First-principles data

## GaGeSiO6 [P2], -1.5% biaxial strain in the (010) plane
DFT (LDA) results
density of states within about 0.2 eV of the Fermi energy: 0.866 states/eV per atom
E_strain: 1.270 meV per atom
average of the two in-plane principal stresses (tension taken as positive): -0.720 GPa

## FeB-type TiB, +1% biaxial strain in the (001) plane
DFT-PBEsol results
density of states within about 0.2 eV of the Fermi energy: 0.502 states/eV per atom
E_strain: 2.806 meV per atom
average of the two in-plane principal stresses (tension taken as positive): 5.316 GPa

## WAgO3 [Pm-3m]
DFT-r2SCAN results
density of states within about 0.2 eV of the Fermi energy: 0.218 states/eV per atom

## Pt3Ni3Sn2 [P-4m2], -2.4% uniaxial strain along [110]
DFT-r2SCAN results
remark: doubtful
density of states within about 0.2 eV of the Fermi energy: 0.373 states/eV per atom

## ZrBaTe3 [P63/mmc]
DFT-r2SCAN results
density of states within about 0.2 eV of the Fermi energy: 0.342 states/eV per atom

## TaTiSi2 [Immm]
DFT (LDA) results
density of states within about 0.2 eV of the Fermi energy: 0.485 states/eV per atom
⟨v_F⟩: 5.407 10⁵ m/s

## MnHfSr2O6 [P4/mmm], at 10 GPa
DFT-PBEsol results
remark: not the ground state; doubtful
density of states within about 0.2 eV of the Fermi energy: 0.109 states/eV per atom
spin polarization near the Fermi level: 98.68 %

## Ni6Ge2P [P-62m], +1% biaxial strain in the (0001) plane
DFT (LDA) results
density of states within about 0.2 eV of the Fermi energy: 0.215 states/eV per atom
E_strain: 1.094 meV per atom
average of the two in-plane principal stresses (tension taken as positive): 1.252 GPa

## RuIr4Co3 [P2], +6.75% shear strain between [001] and [010]
DFT-PBEsol results
density of states within about 0.2 eV of the Fermi energy: 1.289 states/eV per atom
spin polarization near the Fermi level: 1.85 %
maximum site-projected spin moment: 1.189 μ_B
E_strain: 37.26 meV per atom
shearing stress (τ): 13.75 GPa

## BiPt [P63/mmc], on the lattice of MnBi
DFT-r2SCAN results
density of states within about 0.2 eV of the Fermi energy: 0.427 states/eV per atom
⟨v_F⟩: 9.194 10⁵ m/s

## CdGeAs4P2 [P-6m2], at 3 GPa
LAK results
density of states within about 0.2 eV of the Fermi energy: 0.292 states/eV per atom

## CdAuSc2Ge2 [Pmm2]
DFT-PBEsol results
density of states within about 0.2 eV of the Fermi energy: 0.502 states/eV per atom

## B2 HgTe
WC results
density of states within about 0.2 eV of the Fermi energy: 0.787 states/eV per atom
⟨v_F⟩: 7.481 10⁵ m/s

## NiFe [Pm-3m]
WC results
density of states within about 0.2 eV of the Fermi energy: 1.586 states/eV per atom
⟨v_F⟩: 2.631 10⁵ m/s
spin polarization near the Fermi level: -78.72 %
maximum site-projected spin moment: 2.703 μ_B
measured: Fe0.5Ni0.5 (alloy, Fm-3m): ordered moment 2.6 μB (for Fe, neutron diffraction and magnetometry)

## AgCoCa2 [P4/mmm]
revPBE results
density of states within about 0.2 eV of the Fermi energy: 1.139 states/eV per atom
⟨v_F⟩: 2.325 10⁵ m/s
spin polarization near the Fermi level: -67.98 %
maximum site-projected spin moment: 1.276 μ_B

## BiSbS3 [Immm]
DFT-PBEsol results
density of states within about 0.2 eV of the Fermi energy: 0.304 states/eV per atom

## CuCo [P-6m2], +1.6% uniaxial strain along [11-20]
DFT-PBEsol results
density of states within about 0.2 eV of the Fermi energy: 1.042 states/eV per atom
⟨v_F⟩: 3.117 10⁵ m/s
spin polarization near the Fermi level: -67.89 %
maximum site-projected spin moment: 1.696 μ_B
E_strain: 1.353 meV per atom

## Ni2FeO3 [P-3m1]
PBE+U results
remark: not the ground state
density of states within about 0.2 eV of the Fermi energy: 0.196 states/eV per atom
spin polarization near the Fermi level: -99.23 %
maximum site-projected spin moment: 3.669 μ_B

## RhCu2 [I4/mmm]
DFT-PBEsol results
density of states within about 0.2 eV of the Fermi energy: 1.092 states/eV per atom
⟨v_F⟩: 3.081 10⁵ m/s

## Ge2Ti2Te5 [P-3m1]
rev-vdW-DF2 results
density of states within about 0.2 eV of the Fermi energy: 0.736 states/eV per atom

## TiNbN2 [P4/mmm]
MS2 results
density of states within about 0.2 eV of the Fermi energy: 0.433 states/eV per atom
⟨v_F⟩: 8.156 10⁵ m/s

## Ir3Zr2Li3B [R3m], -0.75% uniaxial strain along [0001]
revPBE results
density of states within about 0.2 eV of the Fermi energy: 0.576 states/eV per atom

## SnZrBa6O2 [P4/mmm], +3% uniaxial strain along [001], other dimensions held
DFT-r2SCAN results
density of states within about 0.2 eV of the Fermi energy: 1.176 states/eV per atom

## ordered TiSi0.5Ge0.5 [Pmma]
WC results
density of states within about 0.2 eV of the Fermi energy: 0.495 states/eV per atom

## Cs2PdF4 [I4/mmm], on the lattice of Cs2CuF4
DFT-PBE results
density of states within about 0.2 eV of the Fermi energy: 0.262 states/eV per atom

## TiZrHfN3 [P3m1]
LAK results
density of states within about 0.2 eV of the Fermi energy: 0.333 states/eV per atom

## 1T-NbTe2 [P-3m1], +3% biaxial strain in the (0001) plane, other dimensions held
vdW-DF-C09 results
density of states within about 0.2 eV of the Fermi energy: 0.728 states/eV per atom
⟨v_F⟩: 3.933 10⁵ m/s
E_strain: 19.93 meV per atom
average of the two in-plane principal stresses (tension taken as positive): 3.515 GPa

## AlZr2C MAX phase [P63/mmc]
rev-vdW-DF2 results
density of states within about 0.2 eV of the Fermi energy: 0.330 states/eV per atom

## Pt2Fe5Ni [Cmmm]
DFT-PBE results
density of states within about 0.2 eV of the Fermi energy: 0.881 states/eV per atom
spin polarization near the Fermi level: -53.46 %
maximum site-projected spin moment: 2.761 μ_B

## WZrS2Se2 [P3m1]
rev-vdW-DF2 results
remark: doubtful
density of states within about 0.2 eV of the Fermi energy: 0.194 states/eV per atom

## ScGe2TaS6 [Fm-3m]
DFT-PBEsol results
density of states within about 0.2 eV of the Fermi energy: 0.348 states/eV per atom

## SnNbS4, two-dimensional crystal
DFT-PBEsol results
density of states within about 0.2 eV of the Fermi energy: 0.454 states/eV per atom